We ran r2SCAN on AlBiO₃ (space group P4mm) and found that its crystal density is 7.98 g/cc. As measured, AlBiO3 (perovskite, R3c) has a density of 8.201 g/cm³ (from unit-cell volume).
We ran r2SCAN on Ti5Ga2Si2 (space group Cmce) (remark: elastically unstable) and found that its crystal density is 5.04 g/cc.
When MoBi₃O₇ (space group C2) is calculated with r2SCAN+U, the crystal density is 8.49 g/cc.
We ran r2SCAN on Pt₄Ba₂Ge₃Sb (space group P4̄m2) and found that its crystal density is 10.6 g/cc.
When C₆H₆CuIN₂O (space group P2₁/c) is calculated with r2SCAN+rVV10, the crystal density is 2.52 g/cc.
We ran r2SCAN+rVV10 on CaAg₂C₂O₆ (space group P3̄) (remark: elastically unstable) and found that its crystal density is 4.38 g/cc.
We ran r2SCAN+rVV10 on C₁₀H₁₈N₂O₃ (space group P2₁) and found that its crystal density is 1.33 g/cc.
When Ta₆U₂O₁₉ (space group Cmcm) is calculated with r2SCAN+U, the crystal density is 8.94 g/cc.
When Mo₂O₁₃P₃ (space group Cc) is calculated with r2SCAN+U, the crystal density is 2.93 g/cc.
We ran r2SCAN on PtIrCa₄ (space group C2/c) and found that its crystal density is 5.68 g/cc.
When PdAg₃F₈ (space group C222) is calculated with r2SCAN (remark: elastically unstable), the crystal density is 4.68 g/cc.
We ran r2SCAN on Pt₄PdY (space group P6̄m2) and found that its crystal density is 15 g/cc.
When InZn₅ (space group P4/mmm) is calculated with r2SCAN (remark: elastically unstable), the crystal density is 7.48 g/cc.
We ran r2SCAN+U on CuCo11O16 (space group P2/m) and found that its crystal density is 6.04 g/cc.
We ran r2SCAN on SnTaV3O12 (space group R3c) and found that its crystal density is 3.72 g/cc.
We ran r2SCAN on La2IrZn3Ge4 (space group P-4m2) and found that its crystal density is 8.19 g/cc.